First-principles data

PBEsol ΔSCF on r2SCAN+rVV10 geometries gives a surface O atom (bonded to H and Si, and to Hf of the adsorbate; 0.1 Å above the adsorbate-free surface's top heavy atom) beside the adsorbed product of the step O-Hf(NEtMe)3* + HCOOH → O-Hf(NEtMe)2(O2CH)* + HNEtMe (earlier: Hf(NEtMe)4 binds at O-H and loses NEtMe as HNEtMe) on (101) surface of α-cristobalite SiO<sub>2</sub> with a single-silanol density of 4.9 nm⁻² (coverage 0.61 per nm²) (remark: its lab check passed, but had no case like this; the product may have lower forms) a binding energy E<sub>b</sub> of the oxygen 1s level with respect to the vacuum level of the surface without adsorbates (calibrated to one measured line) of 539.48 eV and an oxygen 1s core-electron binding energy shift (ΔCEBE) from the same level in the substrate of 1.53 eV.

r2SCAN-D4/SMD//B3LYP-D4 gives the aqueous oxidation of the Si-Si bond of SiH2-SiH2 in the ring SiH2(SiH2)4 (a cluster model of amorphous silicon) by H2O2 (3 further explicit waters, etchant at 1 mol/L, multistep oxidation) (remark: this method missed its lab check; the change with temperature is unreliable) a log10 of the per-bond transition state theory rate in s⁻¹ at 80 °C in 1 M etchant of -1.3.

r2SCAN+rVV10 predicts that a free-standing (112) film of 8 cation layers cut from tetragonal (P42/nmc) Hf0.5Zr0.5O2 (indexed on a 3.6 × 3.6 × 5.2 Å cell, Hf and Zr in alternate planes, with 5 H2O taken up on each face per 37 Å² cell) (remark: not checked against measurements; it may have no barrier to the lower form; some molecules are loosely bound and turn easily; sensitive to the arrangement of H; only metastable) has a cation layer 1–2 spacing change vs. bulk (layer 1 on the higher-E<sub>vac</sub> side) of -3.5 %, a cation layer 2–3 spacing change vs. bulk (layer 1 on the higher-E<sub>vac</sub> side) of 6.3 %, a cation layer 3–4 spacing change vs. bulk (layer 1 on the higher-E<sub>vac</sub> side) of -2.1 %, a cation layer 4–5 spacing change vs. bulk (layer 1 on the higher-E<sub>vac</sub> side) of 4.1 %, a cation layer 5–6 spacing change vs. bulk (layer 1 on the higher-E<sub>vac</sub> side) of -2.7 % and a cation layer 6–7 spacing change vs. bulk (layer 1 on the higher-E<sub>vac</sub> side) of 5.3 %.

r2SCAN+rVV10 gives the reaction Ge-S + H2S → Ge-SH + H-S of one molecule with one Ge-S bond in amorphous GeS<sub>2</sub> network (at one 2.22 Å bond picked as typical, with the attacked Ge bonded to 4 S, and the leaving S to 2 Ge at an angle of 106° to the bond, before the molecule comes) (remark: a learned potential made the glass) a q<sub>Bader</sub>(attacked Ge) of 1.41 e and a partial charge (Bader) on the leaving S of -0.70 e.